First-principles data

| Compound | System | Functional | Remark | Result |
|---|---|---|---|---|
| hydroxylated anatase TiO2(001), with 4.7 terminal OH per nm² | surface Ti atom (bonded to 5 O, and to O of the adsorbate; 1.5 Å below the adsorbate-free surface's top heavy atom) beside the adsorbed product of the step O-H* + Ti(OMe)4 → O-Ti(OMe)3* + MeOH, coverage 0.78 per nm² | r²SCAN on r²SCAN+rVV10 geometries | the real surface's full reconstruction is left out; the product may have lower forms | Q_Bader of Ti (ground state) 2.34 e; atoms-in-molecules (AIM) charge on Ti with the core vacancy present and its charge counted 2.12 e |
| hydroxylated α-Al2O3(0001) termination with 15.3 μ-OH/nm² | Ti atom (bonded to 4 O, and to O of the surface) of intact adsorbed Ti(OEt)4, coverage 0.73 per nm² | r²SCAN on r²SCAN+rVV10 geometries | less sure, as electrons probably drifted into a level that the hole pulls down | atoms-in-molecules (AIM) charge on Ti with the core vacancy present and its charge counted 2.03 e; Bader electron gain ΔN of the adsorbate in response to core ionization (overestimates the transferred charge) 0.29 |